Computed values

* hydroxylated (001)-oriented monoclinic HfO2 surface with 7.6 × 10¹⁴ bridging OH/cm², band of the antisymmetric Hf-O stretch of O bonded to three Hf (the 3rd highest in wavenumber of 3 such; one mode per cell) at the reacting site before the step O-H* + (O)2HfCl2* → (O)3HfCl* + HCl (earlier: HfCl4 binds at O-H and loses Cl as HCl, then the grafted group loses Cl as HCl to another O-H; one surface proton had also moved), 1.1 nm² cell: DFT-PBEsol (remark: such values missed their lab check in r2SCAN+rVV10; less sure, as it couples to atoms that were held) harmonic wavenumber 586 cm-1
* (101)-oriented alpha-cristobalite SiO2 with 4.9 surface NH2 sites per nm², band of the Si-N stretch of NH2 bonded to Si (one mode per cell) at the reacting site before the step N-H* + SiMe3(NMe2) → N-SiMe3* + HNMe2, 1.6 nm² cell: r²SCAN+rVV10 (remark: such values missed their lab check in r2SCAN+rVV10; one of several forms of this termination) harmonic wavenumber 887 cm-1, harmonic wavenumber with D in place of H 840 cm-1
* β-Si3N4(0001) surface terminated with 6.0 NH2 and 6.0 NH per nm², band of the scissor of NH2 bonded to Si (the lower in wavenumber of 2 such; one mode per cell) at the reacting site after the step N-H* + N-Hf(NH2)3* → (N)2Hf(NH2)2* + NH3 (earlier: HfCl4 binds at N-H and loses Cl as HCl, then NH3 replaces the grafted group's Cl with NH2, releasing HCl (three times)), 1.5 nm² cell: r²SCAN+rVV10 (remark: such values missed their lab check in r2SCAN+rVV10; the product may have lower forms) harmonic wavenumber 1529 cm-1, harmonic wavenumber with D in place of H 1151 cm-1
* otherwise hydrogen-terminated Si(110) surface, band of the umbrella of SiH3 bonded to Si (one mode per cell) at the reacting site after the step Si2H6(g) → Si2H5* + H* (at two bonded surface atoms (bare Si and bare Ge)), 1.3 nm² cell: r²SCAN+rVV10 (remark: the product may have lower forms) harmonic wavenumber 865 cm-1, harmonic wavenumber with D in place of H 639 cm-1
* Ru(0001)-(2×2)-O (hcp hollow, 1/4 ML), band of the C-H stretch of CH3 bonded to C (the lower in wavenumber of 2 such; one mode per cell) at the reacting site after the step ZnEt2 → ZnEt* + Et*, 1.0 nm² cell: DFT-PBEsol (remark: such values missed their lab check in r2SCAN+rVV10; the product may have lower forms) harmonic wavenumber 2429 cm-1